First-principles data

[r2SCAN+U] orthorhombic Mo1 O2 (Pnma, #62): magnetic moment per atom = 0.67 Bohr magnetons per atom
[r2SCAN+rVV10] monoclinic As3 P1 Si2 Zn2 (C2, #5): crystallographic density D_x = 4.46 g/cm³, decomposition energy (negative if stable) = 3 meV per atom, crystal binding energy relative to isolated atoms = 3.51 eV/atom
[r2SCAN] orthorhombic Ga1 Ho2 Se1 (Cmcm, #63) (remark: 4f moments left out): magnetic moment per atom = 0.00 Bohr magnetons per atom
[r2SCAN] monoclinic Ag2 Ba2 Te3 (C2/m, #12): crystallographic density D_x = 6.12 g/cm³, decomposition energy (negative if stable) = 32 meV per atom, crystal binding energy relative to isolated atoms = 3.61 eV/atom
[r2SCAN] Fe3Sn7 (Im-3m), no spin: shear modulus μ = 16.4 GPa, modulus of elasticity = 46.7 GPa
[r2SCAN+rVV10] tetragonal Cd2 Hg2 Mg1 Se5 (I-4m2, #119): shear modulus μ = 14 GPa, modulus of elasticity = 39 GPa
[HSE06] Sr3CaHf4O12 (P4/mmm): formation energy = -3.39 eV/atom
[r2SCAN] orthorhombic Pd1 Ta4 (Fmmm, #69): crystallographic density D_x = 15.91 g/cm³, decomposition energy (negative if stable) = 44 meV per atom, crystal binding energy relative to isolated atoms = 7.31 eV/atom, DOS(E_F) = 0.95 per eV per atom
[r2SCAN] orthorhombic B1 Co2 Fe1 (Pnma, #62), Ne interstitial (remark: with the framework broken): binding energy of an extra neon atom to the host lattice = -7.31 eV
[HSE06+D3] tetragonal Ag1 Ga1 Se4 Zn2 (I-42m, #121): calculated lowest direct bandgap = 1.96 eV, calculated band-gap energy (incl. SOC) = 1.86 eV, crystallographic density D_x = 5.62 g/cm³, decomposition energy (negative if stable) = 7 meV per atom
[r2SCAN] Zr2C (R-3m): crystallographic density D_x = 6.21 g/cm³, crystal binding energy relative to isolated atoms = 7.05 eV/atom, DOS(E_F) = 0.525 per eV per atom
[the study of a defect (r2SCAN, against HSE06's band edges)] trigonal Ga1 Ge1 O3 (P-31m, #162), substitutional Bi impurity at the Ge site: E_form (mid-gap Fermi level, growth conditions favoring the defect) = 2.54 eV
[r2SCANh] hexagonal delafossite CuScO₂: formation energy = -2.64 eV/atom
[r2SCAN] monoclinic Ge5 Se6 (C2/m, #12): bulk modulus K = 38 GPa
[BEEF-vdW, on RPBE's structures] monoclinic C3 Ti1 V2 (C2/m, #12), (131) slab, slab: large: H adsorption energy (BEEF-vdW) = -0.03 eV
[r2SCAN+rVV10] CsDyZnSe3 (Cmcm), (010) surface (remark: 4f levels left out): ionisation energy = 2.95 eV
[r2SCANh] triclinic Al3 Bi1 Ga28 O48 (P1, #1): V/N = 10.5 Å^3/atom
[r2SCAN] monoclinic Fe2 Se3 V1 (P2₁/m, #11): magnetic moment per atom = 0.00 Bohr magnetons per atom
[r2SCAN+rVV10] tetragonal Ga2 S1 Si1 (I-42d, #122): shear modulus μ = 41 GPa, modulus of elasticity = 103 GPa
[r2SCAN, with faces that a learned potential relaxed and DFT didn't] LaRu2Ge2 (I4/mmm), face: (1 0 3): 5 nm particle formation energy from slabs optimized with a machine learning potential rather than DFT = -0.456 eV/atom
[RPBE] orthorhombic Co1 Ge2 La1 (Cmcm, #63), (131) slab: RPBE adsorption energy of N = -0.23 eV
[r2SCAN] tetragonal Cu4 Mg8 Y1 (I4/mmm, #139): formation energy = -0.09 eV/atom
[RPBE] orthorhombic Al5 Co6 Mn1 (Cmmm, #65), (010) slab: RPBE adsorption energy of H = -0.54 eV, RPBE adsorption energy of CH₃ = 0.72 eV, relative adsorption energy E_ad(H) − E_ad(CH₃) at the RPBE level = -1.26 eV
[r2SCAN] orthorhombic Cu1 Rh2 Sr2 (Immm, #71): magnetic moment per atom = 0.00 Bohr magnetons per atom